First-principles data

1. holmium-doped ZrO2 in the polar Pca2_1 phase, Ho on 6.25% of cation sites with compensating V_O on 1.56% of O sites, relaxed lattice parameters and positions (zero stress), one Zr30Ho2O63 SQS, no configurational averaging: r2SCAN (remark: not checked against measurements) mean optical dielectric constant 4.96
2. tetragonal (P42/nmc) Hf0.5Zr0.5O2 with La on 6.25% of the cation sites and H on 3.12% of the anion sites, stress-free, one quasi-random Hf15Zr15La2O62H2 cell: r2SCAN (remark: not checked against measurements; the tetragonal cell is distorted, and is tetragonal only on average) mean optical dielectric constant 4.89
3. t-ZrO2 (P42/nmc) co-doped on the anion sublattice with 3.12% N and 3.12% Cl, variable-cell relaxation to zero stress, Zr32O60N2Cl2 supercell: PBEsol (remark: not checked against measurements; the tetragonal cell is distorted, and is tetragonal only on average) mean optical dielectric constant 5.67
4. strontium and tantalum co-doped tetragonal-phase Hf0.5Zr0.5O2 (P42/nmc), at 3.12% and 6.25% of cation sites, respectively, relaxed lattice parameters and positions (zero stress), one Zr15Hf14Ta2SrO64 SQS, no configurational averaging: PBEsol (remark: not checked against measurements; the tetragonal cell is distorted, and is tetragonal only on average) mean optical dielectric constant 5.40
5. monoclinic HfO2, space group P21/c, with Sc on 6.25% and P on 6.25% of cation sites, relaxed lattice parameters and positions (zero stress), one Hf28Sc2P2O64 SQS, no configurational averaging: r2SCAN (remark: not checked against measurements) mean optical dielectric constant 4.39
6. monoclinic ZrO2, space group P21/c, with Sc on 6.25% and W on 3.12% of cation sites, relaxed lattice parameters and positions (zero stress), one Zr29Sc2WO64 SQS, no configurational averaging: LDA (remark: not checked against measurements) mean optical dielectric constant 5.37
7. silicon-doped Hf0.75Zr0.25O2 in the polar Pca2_1 phase, Si on 6.25% of cation sites, relaxed lattice parameters and positions (zero stress), one Hf23Zr7Si2O64 SQS, no configurational averaging: LDA (remark: not checked against measurements) mean optical dielectric constant 5.14
8. tetragonal (P42/nmc) Hf0.5Zr0.5O2 co-doped with Gd on 6.25% and Si on 3.12% of the cation sites, with compensating vacancies on 1.56% of the O sites, relaxed lattice parameters and positions (zero stress), one Zr15Hf14Gd2SiO63 SQS, no configurational averaging: HSE06 (remark: not checked against measurements) mean optical dielectric constant 4.50